First-principles data

At the DFT-PBEsol level, yttrium on the indium site (4-fold site) in indium(II) telluride (space group I4/mcm, No. 140) (sublattice concentration 1/16) shows a lattice constant a of 8.291 Å, a c lattice constant of 7.128 Å, an average nearest-neighbor distance at the 4-coordinate dopant site of 2.938 Å and a per-atom volume change ΔV/V0 of 0.364 %.
According to DFT-HSE06, the (11-20) surface of TaNb3C2N2 (space group P-6m2) (7.5 Å film) has an electronic density of states near the Fermi level (within about 0.2 eV) of 0.409 states/eV per atom.
At the r2SCAN+SOC level, Rh3RuHf4 (space group I4/mmm, No. 139) shows an electronic density of states near the Fermi level (within about 0.4 eV) of 0.727 states/eV per atom.
According to vdW-DF-cx, Cd substituting for Zn in ZnMn3O7 (space group R-3) (1 in 4) (remark: not the ground state) has a cell spin magnetic moment of 36 μB and a highest spin magnetic moment among all atomic sites of 2.705 μB.
According to DFT-r2SCAN, the (11-20) Cr2Ti2CN3 surface (space group R-3m, No. 166) (4.4-Å-thick slab) has a net magnetic moment μ of 0.4 μB/atom.
At the DFT-r2SCAN level, mercury on the indium site in rock-salt indium mononitride (sublattice concentration 1/16) shows a lattice constant a of 4.676 Å, an average nearest-neighbor distance at the 6-coordinate dopant site of 2.432 Å and a per-atom volume change ΔV/V0 of 0.878 %.
According to BLYP, the (110) CsCl-type ZnRh surface (6.3-Å-thick slab) has an electronic density of states near the Fermi level (within about 0.2 eV) of 0.942 states/eV per atom.
According to r2SCAN+D3(BJ), a sheet of Sc2O2ClBr (space group Pmm2) (1 layer) (remark: doubtful) has a conduction band minimum below the vacuum level of 3.9 eV.
According to DFT-r2SCAN, the (100) surface of ZrPt7Si2 (space group I4/mmm) (7.9 Å film) has a mean nearest-neighbour (NN) spacing of 2.491 Å, a z_max − z_min of the slab's atomic positions of 6.076 Å and a min. internuclear distance of 2.421 Å.
According to HSEsol, Ti substituting for Li in Li (space group Immm) (1 in 48) has an electronic density of states near the Fermi level (within about 0.4 eV) of 0.398 states/eV per atom, a spin polarisation in the vicinity of the Fermi level of 2.88 %, a cell spin magnetic moment of 3.095 μB and a highest spin magnetic moment among all atomic sites of 2.191 μB.
At the DFT-HSE06 level, the (111) NiRh3 surface (space group Pm-3m, No. 221) (10.7-Å-thick slab) shows an electronic density of states near the Fermi level (within about 0.2 eV) of 0.559 states/eV per atom, a spin polarisation in the vicinity of the Fermi level of -41.01 % and a highest spin magnetic moment among all atomic sites of 1.266 μB.
According to DFT-PBEsol, V2Ni9Ga (space group P4/mmm) (remark: doubtful) has a highest spin magnetic moment among all atomic sites of 0.141 μB.
According to DFT-r2SCAN, a neutral vacancy on the phosphorus sublattice (site 3 of 4) in Al2InBP4 (space group Cm, No. 8) (32-atom supercell) has a calculated E_gap (HOMO-LUMO) of 0.000 eV.
At the HISS level, a 2D sheet of ZrP2O6F2 shows a calculated maximum gap around the Fermi energy of 7.106 eV and a calculated E_gap (HOMO-LUMO) of 7.106 eV.
At the DFT-PBEsol level, a neutral vacancy on the niobium sublattice (next to 4 Nb and 4 Ta) in Nb8Ta3 (space group C2/m, No. 12) (33-atom supercell) shows an electronic density of states near the Fermi level (within about 0.4 eV) of 1.311 states/eV per atom.
According to DFT-r2SCAN, the (10-10) Sr2AsCl surface (space group R-3m, No. 166) (7.7-Å-thick slab) has a WF of 3.1 eV.
According to HSE06+D3, In2Bi2Sb2Se9 (space group C2/m, No. 12) has a V/N of 27 A^3/atom.
At the r2SCAN+SOC level, a neutral indium-on-lanthanum antisite in Al3InPd4La2 (space group C222, No. 21) (30-atom supercell) shows an electronic density of states near the Fermi level (within about 0.4 eV) of 0.550 states/eV per atom.
According to AM05, bismuth on the zirconium site in NbZr2HfN4 (space group P4/mmm, No. 123) (sublattice concentration 1/8) (remark: doubtful: it includes the strain energy of another functional's geometry) has a substitutional energy of 7.9 eV.
According to DFT-HSE06, GaBa4Ge7 (space group P-6m2, No. 187) (remark: doubtful: the cell and its end members may not have kept one structure) has a ΔE_mix vs. P6/mmm BaGa2 and P6/mmm BaGe2 of -17.60 meV per atom.
At the DFT (LDA) level, the (010) surface of MgZrNi2 (space group Amm2) (5.0 Å film) shows an electronic density of states near the Fermi level (within about 0.2 eV) of 0.897 states/eV per atom.
According to r2SCAN+D3(BJ), Sc2TeSeCl2 (space group C2/c) has an electron band mass of 1.96 m₀.
According to DFT-r2SCAN, the (110) Cr2Ti2C3 surface (space group C2/m, No. 12) (11.3-Å-thick slab) (remark: doubtful: it includes the strain energy of another functional's geometry) has a surface energy per unit area of 3.0 J m-2.
At the DFT-r2SCAN level, Pb substituting for Ca (4-fold site) in Ca5Sn3H (space group Fmmm) (1 in 20) shows a substitutional energy of 1.0 eV.